Calculated properties

With r²SCAN, we obtain for GaNb$_5$As$_2$ (No. 140) a states at the Fermi level per eV per atom of its element (Nb 4d) of 0.62, a states at the Fermi level per eV per atom of its element (Ga 4s) of 0.015, a states at the Fermi level per eV per atom of its element (Ga 4p) of 0.12, a states at the Fermi level per eV per atom of its element (As 4s) of 0.011 and a states at the Fermi level per eV per atom of its element (As 4p) of 0.080.
With r²SCAN, we obtain for β-osmium tetraphosphide (No. 2) an electron mass (at 18° from c) of 0.49 m_e, an electron mass (at 18° from a) of 0.69 m_e and an electron mass (at 2° from the normal to the ac plane) of 0.79 m_e.
Calculations on Sc$_2$Sr$_2$Ge$_2$O (No. 139) with r²SCAN yield an interband ε2 (0.5 eV) of 13, an interband ε2 (0.75 eV) of 15, an interband ε2 (1 eV) of 13, an interband ε2 (1.25 eV) of 12, an interband ε2 (1.5 eV) of 12 and an interband ε2 (2 eV) of 10.
Calculations on MnRuIrGe (F-43m) with HSE yield a computed band gap of 0.00 eV.
With r²SCAN, we obtain for Cr3SnS8 (R-3m) a states at the Fermi level per eV per atom of its element (Cr 3d) of 0.70, a states at the Fermi level per eV per atom of its element (Sn 5s) of 0.006, a states at the Fermi level per eV per atom of its element (Sn 5p) of 0.044 and a states at the Fermi level per eV per atom of its element (S 3p) of 0.54.
Calculations on Ac2SnO2 (I4/mmm) with r²SCAN+rVV10 yield a nearest neighbours (Ac–O) of 2.44 Å and a nearest neighbours (Ac–Sn) of 3.84 Å.
With r²SCAN+rVV10, we obtain for RuCu$_2$Cl$_6$ (No. 148) a quadrupole coupling size (Ru) of 54.5 MHz, a highest NQR line (Ru) of 16.3 MHz, a field gradient Vzz (Cl) of 13.8 ×10²¹ V/m², a field gradient's asymmetry (Cl) of 0.71, a quadrupole coupling size (Cl) of 27.2 MHz and a highest NQR line (Cl) of 14.7 MHz.
Calculations on Na4ZnP2 (R-3m) with r²SCAN+rVV10 yield a volume of 24.5 Å³/atom.
Calculations on Rb2NaAsBr6 (P2_1/c, #14) with r²SCAN+rVV10 yield a band centre from the valence band top (filled shells, Br 4p) of -1.38 eV.
Calculations on AgC$_3$N$_2$H$_6$S (No. 2) with r²SCAN+rVV10 shifted to the HSE06 gap yield an onset of direct absorption at 1 per μm of 4.75 eV, a computed onset above band gap of 0.34 eV, an onset of direct absorption at 10 per μm of 5.00 eV, a direct absorption at 589 nm of 0.00 per μm and an efficiency of an ideal solar cell 0.5 μm thick by direct absorption of 0.0 %.
Calculations on Ru$_2$WMg (No. 123) with r²SCAN yield an elastic constant (C11) of 358 GPa, an elastic constant (C12) of 160 GPa, an elastic constant (C13) of 109 GPa, an elastic constant (C33) of 269 GPa, an elastic constant (C44) of 107 GPa and an elastic constant (C66) of 129 GPa.
With r²SCAN, we obtain for IrMg$_2$Ca (No. 62) a field gradient Vzz (Ca) of 3.73 ×10²¹ V/m², a field gradient's asymmetry (Ca) of 0.89, a quadrupole coupling size (Ca) of 3.68 MHz, a highest NQR line (Ca) of 0.721 MHz, a field gradient Vzz (Mg) of 2.42 ×10²¹ V/m² and a field gradient's asymmetry (Mg) of 0.74.